Computed values

PBEsol with a finer k-mesh on r2SCAN+rVV10 geometries run on short-circuited CoSi2(111)/Hf0.5Zr0.5O2(111)/CoSi2(111) capacitor with a ferroelectric Pca2_1 film and Si-terminated electrodes, 6 cation planes thick, ordered alloy, fluorite-type CoSi2 strained to fit the film, abrupt single-domain model, polarization counted from cubic fluorite (remark: the same calculation in HSE06 missed its lab check) finished: electron barrier (interface that the polarization points away from) = 1.22 eV, electron barrier (interface that the polarization points toward) = 1.28 eV, hole barrier (interface that the polarization points away from) = 2.83 eV, hole barrier (interface that the polarization points toward) = 2.77 eV
PBEsol on r2SCAN+rVV10 geometries run on w-Al0.67Sc0.33N(0001) capacitor (Al(111) electrodes, shorted, V = 0), 8 cation planes thick, ordered alloy with zigzag chains of the rarer cation, fcc Al strained to fit the film, abrupt single-domain model, with 1/3 O added for each outermost cation at its top interface, polarized toward the top interface (remark: the same calculation in HSE06 missed its lab check; an electrode reconstructed) finished: electron barrier (interface that the polarization points away from) = 0.67 eV, electron barrier (interface that the polarization points toward) = 0.56 eV, hole barrier (interface that the polarization points away from) = 2.14 eV, hole barrier (interface that the polarization points toward) = 2.25 eV
r2SCAN+rVV10 run on short-circuited TiN(111)/Pca2_1-Hf0.5Zr0.5O2(001)/TiN(111) heterostructure with each electrode terminated by its Ti plane, 8 cation planes thick, ordered alloy, rock-salt TiN strained to fit the film, abrupt single-domain model, polarization counted from cubic fluorite, with 1/2 O added for each outermost cation at its top interface, polarized toward the top interface (remark: the same calculation in HSE06 missed its lab check) finished: electron barrier (interface that the polarization points away from) = 0.89 eV, electron barrier (interface that the polarization points toward) = 0.43 eV, hole barrier (interface that the polarization points away from) = 3.72 eV, hole barrier (interface that the polarization points toward) = 4.18 eV
r2SCAN+rVV10 run on shorted capacitor of wurtzite Al0.67Sc0.33N (0001) on Pt(111) and under Al(111), 8 cation planes thick, ordered alloy with zigzag chains of the rarer cation, fcc Pt and fcc Al strained to fit the film, abrupt single-domain model, polarized toward the top interface (remark: the same calculation in HSE06 missed its lab check) finished: electron barrier (interface that the polarization points away from) = 1.73 eV, electron barrier (interface that the polarization points toward) = 1.02 eV, hole barrier (interface that the polarization points away from) = 1.37 eV, hole barrier (interface that the polarization points toward) = 2.09 eV
PBEsol on r2SCAN+rVV10 geometries run on a shorted capacitor of tetragonal (P4mm) BaTiO3 (001) between SrO-ended SrRuO3(001) electrodes, 17 cation planes thick, ending in TiO2, cubic perovskite SrRuO3 strained to fit the film, abrupt single-domain model, with Al in place of all the outermost cations at its top interface, polarized toward the top interface (remark: the same calculation in HSE06 missed its lab check; sensitive to spin) finished: electron barrier (interface that the polarization points away from) = 0.99 eV, electron barrier (interface that the polarization points toward) = 0.97 eV, hole barrier (interface that the polarization points away from) = 0.84 eV, hole barrier (interface that the polarization points toward) = 0.86 eV
PBEsol with a finer k-mesh on r2SCAN+rVV10 geometries run on short-circuited TiN(111)/Al0.67Sc0.33N(0001)/TiN(111) capacitor with a wurtzite film and Ti-terminated electrodes, 8 cation planes thick, ordered alloy with zigzag chains of the rarer cation, rock-salt TiN strained to fit the film, abrupt single-domain model, with 2/3 N added for each outermost cation at its top interface, polarized away from the top interface (remark: the same calculation in HSE06 missed its lab check; the electrode is strained by up to 5.6%; an electrode reconstructed) finished: electron barrier (interface that the polarization points away from) = 1.62 eV, electron barrier (interface that the polarization points toward) = 1.41 eV, hole barrier (interface that the polarization points away from) = 1.24 eV, hole barrier (interface that the polarization points toward) = 1.46 eV
PBEsol with a finer k-mesh on r2SCAN+rVV10 geometries run on a shorted capacitor of wurtzite Al0.67Sc0.33N (0001) between Pt(110) electrodes, 8 cation planes thick, ordered alloy with zigzag chains of the rarer cation, fcc Pt strained to fit the film, abrupt single-domain model (remark: the same calculation in HSE06 missed its lab check; the electrode is strained by up to 6.5%) finished: electron barrier (interface that the polarization points away from) = 1.64 eV, electron barrier (interface that the polarization points toward) = 1.49 eV, hole barrier (interface that the polarization points away from) = 1.07 eV, hole barrier (interface that the polarization points toward) = 1.22 eV
PBEsol on r2SCAN+rVV10 geometries run on ferroelectric orthorhombic (Pca2_1) HfO2 (001) film sandwiched between short-circuited LaO-terminated LaNiO3(001) electrodes, 8 cation planes thick, cubic perovskite LaNiO3 strained to fit the film, abrupt single-domain model, polarization counted from cubic fluorite (remark: the same calculation in HSE06 missed its lab check; the electrode is strained by up to 6.6%; an electrode reconstructed) finished: electron barrier (interface that the polarization points away from) = 3.01 eV, electron barrier (interface that the polarization points toward) = 2.73 eV, hole barrier (interface that the polarization points away from) = 1.33 eV, hole barrier (interface that the polarization points toward) = 1.61 eV
HSE06 band edges on the r2SCAN+rVV10 line-up run on a shorted capacitor of polar (Pca21) Hf0.5Zr0.5O2 (001) between Mo(110) electrodes, 6 cation planes thick, ordered alloy, bcc Mo strained to fit the film, abrupt single-domain model, polarization counted from cubic fluorite (remark: this method missed its lab check; the film is so thin that its interfaces distort its middle) finished: electron barrier (interface that the polarization points away from) = 1.98 eV, electron barrier (interface that the polarization points toward) = 1.83 eV, hole barrier (interface that the polarization points away from) = 3.80 eV, hole barrier (interface that the polarization points toward) = 3.96 eV
r2SCAN+rVV10 run on a shorted capacitor of wurtzite Al0.75Y0.25N (0001) between Si-ended CoSi2(111) electrodes, 8 cation planes thick, ordered alloy with zigzag chains of the rarer cation, fluorite-type CoSi2 strained to fit the film, abrupt single-domain model (remark: the same calculation in HSE06 missed its lab check; an electrode reconstructed) finished: electron barrier (interface that the polarization points away from) = 0.96 eV, electron barrier (interface that the polarization points toward) = 1.54 eV, hole barrier (interface that the polarization points away from) = 2.34 eV, hole barrier (interface that the polarization points toward) = 1.76 eV
HSE06 band edges on the r2SCAN+rVV10 line-up run on a shorted capacitor of wurtzite AlN (0001) between Ni-ended NiSi2(001) electrodes, 8 cation planes thick, fluorite-type NiSi2 strained to fit the film, abrupt single-domain model (remark: this method missed its lab check; an electrode reconstructed) finished: electron barrier (interface that the polarization points away from) = 3.01 eV, electron barrier (interface that the polarization points toward) = 2.28 eV, hole barrier (interface that the polarization points away from) = 2.63 eV, hole barrier (interface that the polarization points toward) = 3.36 eV
RPBE on r2SCAN+rVV10 geometries run on a shorted capacitor of polar (Pca21) Hf0.5Zr0.5O2 (001) between Cu(111) electrodes, 8 cation planes thick, ordered alloy, fcc Cu strained to fit the film, abrupt single-domain model, polarization counted from cubic fluorite (remark: the same calculation in HSE06 missed its lab check) finished: electron barrier (interface that the polarization points away from) = 1.81 eV, electron barrier (interface that the polarization points toward) = 2.25 eV, hole barrier (interface that the polarization points away from) = 2.36 eV, hole barrier (interface that the polarization points toward) = 1.92 eV
PBEsol in Quantum ESPRESSO on r2SCAN+rVV10 geometries run on short-circuited TaN(111)/Al0.67Sc0.33N(0001)/TaN(111) capacitor with a wurtzite film and N-terminated electrodes, 8 cation planes thick, ordered alloy with zigzag chains of the rarer cation, rock-salt TaN strained to fit the film, abrupt single-domain model (remark: the same calculation in HSE06 missed its lab check; the electrode is strained by up to 5.4%; an electrode reconstructed) finished: electron barrier (interface that the polarization points away from) = 1.14 eV, electron barrier (interface that the polarization points toward) = 1.07 eV, hole barrier (interface that the polarization points away from) = 1.72 eV, hole barrier (interface that the polarization points toward) = 1.79 eV
TASK on r2SCAN+rVV10 geometries run on w-AlN(0001) capacitor (Al(111) electrodes, shorted, V = 0), 6 cation planes thick, fcc Al strained to fit the film, abrupt single-domain model (remark: the same calculation in HSE06 missed its lab check; the film is so thin that its interfaces distort its middle; an electrode reconstructed) finished: electron barrier (interface that the polarization points away from) = 3.00 eV, electron barrier (interface that the polarization points toward) = 3.15 eV, hole barrier (interface that the polarization points away from) = 3.01 eV, hole barrier (interface that the polarization points toward) = 2.86 eV
HSE06 band edges on the r2SCAN+rVV10 line-up run on short-circuited CoAl(001)/Al0.67Sc0.33N(0001)/CoAl(001) capacitor with a wurtzite film and Co-terminated electrodes, 8 cation planes thick, ordered alloy with zigzag chains of the rarer cation, CsCl-type CoAl strained to fit the film, abrupt single-domain model (remark: this method missed its lab check; sensitive to spin) finished: electron barrier (interface that the polarization points away from) = 1.98 eV, electron barrier (interface that the polarization points toward) = 0.74 eV, hole barrier (interface that the polarization points away from) = 1.93 eV, hole barrier (interface that the polarization points toward) = 3.17 eV
PBEsol with a finer k-mesh on r2SCAN+rVV10 geometries run on a shorted capacitor of tetragonal (P4mm) PbTiO3 (001) between Ir-ended IrAl(001) electrodes, 16 cation planes thick, ending in TiO2 below and PbO above, CsCl-type IrAl strained to fit the film, abrupt single-domain model, polarized away from the top interface (remark: the same calculation in HSE06 missed its lab check; the electrode is strained by up to 8.3%; carriers spilled into the film in r2SCAN+rVV10, so barriers and fields reflect a pinned band edge, not the interface) finished: electron barrier (interface that the polarization points away from) = 0.52 eV, electron barrier (interface that the polarization points toward) = -0.16 eV, hole barrier (interface that the polarization points away from) = 1.14 eV, hole barrier (interface that the polarization points toward) = 1.83 eV
r2SCAN+rVV10 run on Al(001)/P4mm-BaTiO3(001)/Al(001) junction in short circuit, 16 cation planes thick, ending in TiO2 below and BaO above, fcc Al strained to fit the film, abrupt single-domain model, polarized toward the top interface, polarity named as it started (remark: the same calculation in HSE06 missed its lab check; the film lost most of its polarization as it relaxed; an electrode reconstructed; carriers spilled into the film in r2SCAN+rVV10, so barriers and fields reflect a pinned band edge, not the interface; rough, as the potential in the film isn't linear) finished: electron barrier (interface that the polarization points away from) = -0.20 eV, electron barrier (interface that the polarization points toward) = -0.58 eV, hole barrier (interface that the polarization points away from) = 2.35 eV, hole barrier (interface that the polarization points toward) = 2.73 eV
LDA on r2SCAN+rVV10 geometries run on short-circuited HfN(111)/GaN(0001)/HfN(111) capacitor with a wurtzite film and Hf-terminated electrodes, 8 cation planes thick, rock-salt HfN strained to fit the film, single domain (remark: the same calculation in HSE06 missed its lab check; an interface reacted; a band edge is near the Fermi level in r2SCAN+rVV10, so carriers may spill into the film; in GaN, electron barriers came out too high and hole barriers too low) finished: electron barrier (interface that the polarization points away from) = 1.03 eV, electron barrier (interface that the polarization points toward) = -0.09 eV, hole barrier (interface that the polarization points away from) = 0.96 eV, hole barrier (interface that the polarization points toward) = 2.09 eV
TASK on r2SCAN+rVV10 geometries run on orthorhombic (Pca2_1) Hf0.5Zr0.5O2(001) ferroelectric capacitor with W(110) electrodes at zero bias, 8 cation planes thick, ordered alloy, bcc W strained to fit the film, abrupt single-domain model, polarization counted from cubic fluorite, with Y in place of all the outermost cations and 1/2 O removed for each outermost cation at its top interface, polarized toward the top interface (remark: the same calculation in HSE06 missed its lab check) finished: electron barrier (interface that the polarization points away from) = 1.72 eV, electron barrier (interface that the polarization points toward) = 1.23 eV, hole barrier (interface that the polarization points away from) = 3.60 eV, hole barrier (interface that the polarization points toward) = 4.09 eV
r2SCAN+rVV10 run on BaTiO3(001) thin-film capacitor (polar tetragonal P4mm phase) with Ir-terminated IrAl(001) electrodes at zero bias (short circuit), 16 cation planes thick, ending in TiO2 below and BaO above, CsCl-type IrAl strained to fit the film, abrupt single-domain model, polarized away from the top interface (remark: the same calculation in HSE06 missed its lab check; the electrode is strained by up to 6.2%; carriers spilled into the film in r2SCAN+rVV10, so barriers and fields reflect a pinned band edge, not the interface) finished: electron barrier (interface that the polarization points away from) = -0.22 eV, electron barrier (interface that the polarization points toward) = -0.11 eV, hole barrier (interface that the polarization points away from) = 2.44 eV, hole barrier (interface that the polarization points toward) = 2.33 eV
PBEsol in Quantum ESPRESSO on r2SCAN+rVV10 geometries run on short-circuited TaC(111)/Al0.67Sc0.33N(0001)/TaC(111) capacitor with a wurtzite film and Ta-terminated electrodes, 8 cation planes thick, ordered alloy with zigzag chains of the rarer cation, rock-salt TaC strained to fit the film, abrupt single-domain model (remark: the same calculation in HSE06 missed its lab check; carriers spilled into the film in r2SCAN+rVV10, so barriers and fields reflect a pinned band edge, not the interface) finished: electron barrier (interface that the polarization points away from) = 0.68 eV, electron barrier (interface that the polarization points toward) = -0.42 eV, hole barrier (interface that the polarization points away from) = 1.76 eV, hole barrier (interface that the polarization points toward) = 2.87 eV
HSE06 band edges on the r2SCAN+rVV10 line-up run on orthorhombic (Pca2_1) Hf0.5Zr0.5O2(111) ferroelectric capacitor with Ru(0001) electrodes at zero bias, 6 cation planes thick, ordered alloy, hcp Ru strained to fit the film, abrupt single-domain model, polarization counted from cubic fluorite, with 1 O removed for each outermost cation at its top interface, polarized toward the top interface (remark: this method missed its lab check) finished: electron barrier (interface that the polarization points away from) = 2.14 eV, electron barrier (interface that the polarization points toward) = 1.85 eV, hole barrier (interface that the polarization points away from) = 3.59 eV, hole barrier (interface that the polarization points toward) = 3.88 eV
PBEsol on r2SCAN+rVV10 geometries run on Rh(001)/P4mm-BaTiO3(001)/Rh(001) junction in short circuit, 17 cation planes thick, ending in TiO2, fcc Rh strained to fit the film, abrupt single-domain model (remark: the same calculation in HSE06 missed its lab check; carriers spilled into the film in r2SCAN+rVV10, so barriers and fields reflect a pinned band edge, not the interface) finished: electron barrier (interface that the polarization points away from) = 0.24 eV, electron barrier (interface that the polarization points toward) = -0.30 eV, hole barrier (interface that the polarization points away from) = 1.57 eV, hole barrier (interface that the polarization points toward) = 2.11 eV
HSE06 band edges on the r2SCAN+rVV10 line-up run on w-ZnO(0001) capacitor (Pt(111) electrodes, shorted, V = 0), 8 cation planes thick, fcc Pt strained to fit the film, abrupt single-domain model (remark: this method missed its lab check; carriers spilled into the film in r2SCAN+rVV10, so barriers and fields reflect a pinned band edge, not the interface) finished: electron barrier (interface that the polarization points away from) = 0.33 eV, electron barrier (interface that the polarization points toward) = 0.97 eV, hole barrier (interface that the polarization points away from) = 2.22 eV, hole barrier (interface that the polarization points toward) = 1.58 eV
spin-polarized r2SCAN+rVV10 on geometries relaxed without spin run on a shorted capacitor of tetragonal (P4mm) PbTiO3 (001) between SrO-ended SrRuO3(001) electrodes, 17 cation planes thick, ending in TiO2, at -1% biaxial strain, cubic perovskite SrRuO3 strained to fit the film, abrupt single-domain model (remark: the same calculation in HSE06 missed its lab check; sensitive to spin; carriers spilled into the film in r2SCAN+rVV10, so barriers and fields reflect a pinned band edge, not the interface) finished: electron barrier (interface that the polarization points away from) = 1.30 eV, electron barrier (interface that the polarization points toward) = -0.22 eV, hole barrier (interface that the polarization points away from) = 0.62 eV, hole barrier (interface that the polarization points toward) = 2.14 eV
HSE06 band edges on the r2SCAN+rVV10 line-up run on SrMoO3(001)/wz-AlN(0001)/SrMoO3(001) heterostructure in short circuit with MoO2 electrode termination at both interfaces, 8 cation planes thick, cubic perovskite SrMoO3 strained to fit the film, single domain (remark: this method missed its lab check; an electrode reconstructed; an interface reacted; sensitive to spin) finished: electron barrier (interface that the polarization points away from) = 3.68 eV, electron barrier (interface that the polarization points toward) = 2.34 eV, hole barrier (interface that the polarization points away from) = 1.95 eV, hole barrier (interface that the polarization points toward) = 3.29 eV
PBEsol on r2SCAN+rVV10 geometries run on a shorted capacitor of wurtzite AlN (0001) between Ir(111) electrodes, 8 cation planes thick, fcc Ir strained to fit the film, abrupt single-domain model (remark: the same calculation in HSE06 missed its lab check) finished: electron barrier (interface that the polarization points away from) = 2.70 eV, electron barrier (interface that the polarization points toward) = 2.90 eV, hole barrier (interface that the polarization points away from) = 1.53 eV, hole barrier (interface that the polarization points toward) = 1.33 eV
PBEsol with a finer k-mesh on r2SCAN+rVV10 geometries run on orthorhombic (Pca2_1) Hf0.5Zr0.5O2(001) ferroelectric capacitor with Ta(110) electrodes at zero bias, 8 cation planes thick, ordered alloy, bcc Ta strained to fit the film, abrupt single-domain model, polarization counted from cubic fluorite (remark: the same calculation in HSE06 missed its lab check) finished: electron barrier (interface that the polarization points away from) = 1.04 eV, electron barrier (interface that the polarization points toward) = 1.35 eV, hole barrier (interface that the polarization points away from) = 3.01 eV, hole barrier (interface that the polarization points toward) = 2.71 eV
RPBE on r2SCAN+rVV10 geometries run on short-circuited thin-film capacitor of (001)-oriented P4mm PbTiO3 contacted by the SrO planes of two SrVO3(001) electrodes, 17 cation planes thick, ending in TiO2, cubic perovskite SrVO3 strained to fit the film, abrupt single-domain model (remark: the same calculation in HSE06 missed its lab check; sensitive to spin; carriers spilled into the film in r2SCAN+rVV10, so barriers and fields reflect a pinned band edge, not the interface) finished: electron barrier (interface that the polarization points away from) = 0.72 eV, electron barrier (interface that the polarization points toward) = -0.49 eV, hole barrier (interface that the polarization points away from) = 0.98 eV, hole barrier (interface that the polarization points toward) = 2.19 eV
PBEsol with a finer k-mesh on r2SCAN+rVV10 geometries run on short-circuited ZrN(111)/Pca2_1-ZrO2(001)/ZrN(111) heterostructure with each electrode terminated by its Zr plane, 8 cation planes thick, rock-salt ZrN strained to fit the film, abrupt single-domain model, polarization counted from cubic fluorite (remark: the same calculation in HSE06 missed its lab check; the electrode is strained by up to 6.2%; a band edge is near the Fermi level in r2SCAN+rVV10, so carriers may spill into the film) finished: electron barrier (interface that the polarization points away from) = 0.55 eV, electron barrier (interface that the polarization points toward) = 0.29 eV, hole barrier (interface that the polarization points away from) = 3.30 eV, hole barrier (interface that the polarization points toward) = 3.56 eV
PBEsol with a finer k-mesh on r2SCAN+rVV10 geometries run on a shorted capacitor of tetragonal (P4mm) PbTiO3 (001) between Pt(001) electrodes, 17 cation planes thick, ending in PbO, at -2% biaxial strain, fcc Pt strained to fit the film, abrupt single-domain model (remark: the same calculation in HSE06 missed its lab check) finished: electron barrier (interface that the polarization points away from) = 1.36 eV, electron barrier (interface that the polarization points toward) = 0.74 eV, hole barrier (interface that the polarization points away from) = 0.37 eV, hole barrier (interface that the polarization points toward) = 0.99 eV
LDA on r2SCAN+rVV10 geometries run on short-circuited VN(111)/Al0.67Sc0.33N(0001)/VN(111) capacitor with a wurtzite film and V-terminated electrodes, 8 cation planes thick, ordered alloy with zigzag chains of the rarer cation, rock-salt VN strained to fit the film, abrupt single-domain model (remark: the same calculation in HSE06 missed its lab check; an electrode reconstructed) finished: electron barrier (interface that the polarization points away from) = 0.56 eV, electron barrier (interface that the polarization points toward) = 1.23 eV, hole barrier (interface that the polarization points away from) = 2.23 eV, hole barrier (interface that the polarization points toward) = 1.56 eV